Computed values

Calculations on the (1 0 0) face of ZrTaAg intermetallic (#129) (8.5 Å thin film) with r2SCAN+rVV10 yield a density of states within about 0.2 eV of the Fermi level of 0.862 states/eV per atom.

With DFT-r2SCAN, we obtain for the (001) surface of Fe5Ni6Ge (Immm) (5.2 Å film) a density of states within about 0.2 eV of the Fermi level of 0.741 states/eV per atom and a largest spin moment on one atom of 3.310 μB.

With DFT-r2SCAN, we obtain for CaScSb (calcium scandium antimonide) (#139) a density of states within about 0.2 eV of the Fermi level of 1.030 states/eV per atom.

With r2SCAN+rVV10, we obtain for IrCo4Ag3 intermetallic (#156) a density of states within about 0.2 eV of the Fermi level of 0.675 states/eV per atom, a spin polarisation near the Fermi level of -49.42 % and a largest spin moment on one atom of 2.069 μB.

With DFT-HSE06, we obtain for the (1 0 0) face of Co2NiAgAl4 intermetallic (#65) (9.1 Å thin film) a density of states within about 0.2 eV of the Fermi level of 0.250 states/eV per atom.

Calculations on a tetragonal perovskite NbO3Sr(1 0 0) slab (#140) (8.5 Å thin film) with DFT-HSE06 yield a density of states within about 0.2 eV of the Fermi level of 0.292 states/eV per atom.

Calculations on the (0 1 0) face of Hf3Ti2TaN6 (hafnium titanium tantalum nitride) (#12) (14.0 Å thin film) with HISS yield a density of states within about 0.2 eV of the Fermi level of 0.289 states/eV per atom.

With DFT-HSE06, we obtain for the (1 0 0) face of NbPd2 intermetallic (#139) (8.4 Å thin film) a density of states within about 0.2 eV of the Fermi level of 0.579 states/eV per atom.

Calculations on the (11-20) face of Cu3Al4 intermetallic (#166) (7.0 Å thin film) with DFT-HSE06 yield a density of states within about 0.2 eV of the Fermi level of 0.309 states/eV per atom.

With DFT-HSE06, we obtain for the (101) surface of FePt5 (P4/mmm) (8.0 Å film) a density of states within about 0.2 eV of the Fermi level of 0.531 states/eV per atom, a spin polarisation near the Fermi level of -36.14 % and a largest spin moment on one atom of 3.695 μB.

Calculations on a sheet of Hf2TaSe6 (R-3) (3 layers) with v2-sregTM yield a density of states within about 0.2 eV of the Fermi level of 0.422 states/eV per atom.

Calculations on a Z-phase CrNTa(1 1 0) slab (8.5 Å thin film) with DFT-r2SCAN yield a density of states within about 0.2 eV of the Fermi level of 0.376 states/eV per atom.

With r2SCAN+SOC, we obtain for SrRh2As2 (I4/mmm) a density of states within about 0.2 eV of the Fermi level of 0.646 states/eV per atom.

Calculations on the (0001) face of Fe3Si (iron silicide) (#194) (6.1 Å thin film) with HSEsol yield a density of states within about 0.2 eV of the Fermi level of 0.307 states/eV per atom, a spin polarisation near the Fermi level of -10.68 % and a largest spin moment on one atom of 2.936 μB.

With DFT (LDA), we obtain for the (1 1 0) face of Ca5Zn4Ge (calcium zinc germanide) (#123) (5.1 Å thin film) a density of states within about 0.2 eV of the Fermi level of 0.663 states/eV per atom.

With DFT-HSE06, we obtain for the (1 0 0) face of Sc4RuCo intermetallic (#97) (9.4 Å thin film) a density of states within about 0.2 eV of the Fermi level of 0.623 states/eV per atom.

With DFT (LDA), we obtain for the (0 0 1) face of YGe (yttrium germanide) (#141) (5.3 Å thin film) (remark: doubtful) a density of states within about 0.2 eV of the Fermi level of 0.841 states/eV per atom.

Calculations on a (100) slab of TaW4Mo4 intermetallic (roughly 10 angstroms thick, using the ordered phase's crystallographic axes, outermost molybdenum atoms replaced by chromium) with DFT-PBEsol yield a density of states within about 0.2 eV of the Fermi level of 0.879 states/eV per atom, a spin polarisation near the Fermi level of -15.08 % and a largest spin moment on one atom of 2.545 μB.

Calculations on the (001) surface of SrCaAg (C2/m) (7.2 Å film) with DFT-r2SCAN yield a density of states within about 0.2 eV of the Fermi level of 0.928 states/eV per atom.

With DFT-HSE06, we obtain for the (101) surface of TiVAs (P4/nmm) (9.5 Å film) a density of states within about 0.2 eV of the Fermi level of 0.499 states/eV per atom.

With DFT-r2SCAN, we obtain for the (1 1 0) face of TiCoNiZn intermetallic (#216) (8.1 Å thin film) a density of states within about 0.2 eV of the Fermi level of 0.669 states/eV per atom.

With r2SCAN+rVV10, we obtain for the (0 1 0) face of Sc2Co2Si (scandium cobalt silicide) (#15) (10.0 Å thin film) a density of states within about 0.2 eV of the Fermi level of 0.764 states/eV per atom.

With DFT-PBEsol, we obtain for SrSb2 (strontium antimonide) (#11) a density of states within about 0.2 eV of the Fermi level of 0.250 states/eV per atom.

With DFT-r2SCAN, we obtain for HfTaNb2C4 (hafnium tantalum niobium carbide) (#160) a density of states within about 0.2 eV of the Fermi level of 0.287 states/eV per atom.